Simulation summary

## Mg₃SSe₂ (Immm, #71), (100) surface, d_slab = 9.5 Å
HSE06 results
VBM depth below vacuum: 5.41 eV

## TeS2 (C2), sheet, 4 layers
LDA results
VBM depth below vacuum: 5.68 eV

## CdAlSbS (R3m, #160), (112̄0) surface, d_slab = 8.5 Å
PBEsol results
VBM depth below vacuum: 5.30 eV

## HgZn₄S₃Te₂ (R3m, #160), (112̄0) surface, d_slab = 8.1 Å
HSE06 results
VBM depth below vacuum: 6.07 eV

## Sr2SbSnP (P21/m), (010) surface, 13.2 Å film
r²SCAN+SOC results
VBM depth below vacuum: 3.88 eV

## Cs₂CaI₄ (I4/mmm, #139), (100) surface, d_slab = 9.1 Å
PBEsol results
VBM depth below vacuum: 5.31 eV

## Sr₂In₂O₅ (C2/m, #12), (100) surface, d_slab = 9.6 Å
HSEsol results
VBM depth below vacuum: 4.74 eV

## cubic dimagnesium germanide, (111) surface, d_slab = 11.0 Å
PBEsol+D3(BJ) results
VBM depth below vacuum: 3.33 eV

## K2MgSnTe4 (I-42m), (100) surface, 8.6 Å film
HSE06 results
VBM depth below vacuum: 6.10 eV

## NaCuZrTe3 (Pnma), (001) surface, 10.8 Å film
HISS results
VBM depth below vacuum: 5.21 eV

## KHS (Cmcm), (100) surface, 9.3 Å film
SCAN results
VBM depth below vacuum: 4.81 eV

## Na₂TlAs (P2₁/m, #11), (010) surface, d_slab = 9.1 Å
LDA results
VBM depth below vacuum: 3.20 eV